At the r2SCAN level, a (10-10)-oriented surface of Hf2Ni4ZnAl (P-3m1) (slab thickness = 3.5 Å) shows a mean NN distance of 2.377 Å, a film thickness (nucleus to nucleus) of 2.176 Å and a minimum nearest-neighbour distance of 2.350 Å.